First-principles data

Crystal, Symmetry, Functional, Remark, Result
brownmillerite Fe2Sr2O5, Ima2, r²SCAN+U, -, "normalized volume derivative of the magnetic moment, (V/M)(dM/dV) 0.08; inverse volume compressibility 128 GPa"
CoLuH3, Cmcm, r²SCAN shifted to the HSE06 gap, -, calculated absorption onset energy minus bandgap 0.49 eV; optical absorption edge at 10 μm⁻¹ (direct transitions only) 1.33 eV; α at 589 nm (direct transitions only) 34 per μm; photovoltaic efficiency limit of a 0.5 μm film from direct optical transitions 11.4 %
Al2Y4O, I4/mmm, DFT-r2SCAN, -, imaginary part of the interband dielectric function at 0.5 eV 27; imaginary part of the interband dielectric function at 0.75 eV 40; imaginary part of the interband dielectric function at 1 eV 36; imaginary part of the interband dielectric function at 1.25 eV 36; imaginary part of the interband dielectric function at 1.5 eV 18; imaginary part of the interband dielectric function at 2 eV 14
VPO4, P6_3mc, DFT-HSE06, -, calculated bandgap 3.7 eV
NaRhCl4, C2/c, r²SCAN+rVV10, -, cell volume per atom 23 Å3/atom
Ir2Zn6Ga, C2/m, DFT-r2SCAN, -, cell volume per atom 14 Å3/atom
SnIrRuZr, I-4m2, DFT-r2SCAN, -, Fermi-level density of states 0.25 per eV per atom
Pd2ZrY, P4/mmm, DFT-r2SCAN, -, partial DOS of Y 4d states at EF per eV and Y atom 1.13; partial DOS of Zr 4d states at EF per eV and Zr atom 1.31; partial DOS of Pd 4d states at EF per eV and Pd atom 0.25
IrFe3, P4/mmm, DFT-r2SCAN, -, N(EF) including spin-orbit coupling 0.37 per eV per atom; binding energy per atom relative to free atoms (SOC included) 5.21 eV per atom
YFeRh4Ga2, P4/mmm, DFT-r2SCAN, -, saturation magnetisation μ_0M_s 0.44 T; spin polarisation at the Fermi level -56 %
Am2BaFr2O7, I4/mmm, DFT-r2SCAN, -, me* 4.10 m_e
Sr2RaF6, I4/mmm, DFT-r2SCAN, -, electron mass m* in the basal (ab) plane 0.51 m_e; electron effective mass me* along the c direction 0.89 m_e
Rh2IrTe6, C2/m, DFT-r2SCAN, -, imaginary part of the interband dielectric function at 0.5 eV 16; imaginary part of the interband dielectric function at 0.75 eV 23; imaginary part of the interband dielectric function at 1 eV 17; imaginary part of the interband dielectric function at 1.25 eV 21; imaginary part of the interband dielectric function at 1.5 eV 20; imaginary part of the interband dielectric function at 2 eV 24
AlCuLuLi, F-43m, DFT-r2SCAN, -, mean Bader charge on lithium atoms 0.82 e; mean Bader charge on lutetium atoms 1.36 e; mean Bader charge on copper atoms -1.78 e; mean Bader charge on aluminum atoms -0.39 e
melilite-type Be2Pr2GeO7, -, DFT-HSE06, 4f levels left out, calculated bandgap 6.1 eV
Co2NaK2F7, C2, r²SCAN+U, -, heat of formation -2.7 eV per atom